Task: estimate the ωB97M-V//PBE0-D3(BJ) result for the gas-phase reaction P(NHMe)3 → PH(NHMe)2 + HN=CH2 (remark: not checked against measurements).
Answer: activation enthalpy at 298 K (one step) 281.1 kJ/mol, Gibbs energy of activation at 298 K and 1 bar (one step) 283 kJ/mol, Gibbs energy of activation at 500 K and 1 bar (one step) 284 kJ/mol and Gibbs energy of activation at 700 K and 1 bar (one step) 285 kJ/mol

Q: What does DFT-r2SCAN give for the Σ19 (532)[-111] symmetric tilt grain boundary in L12 Al3Sc (remark: not checked against measurements)?
A: The work of separation is 2.08 J/m².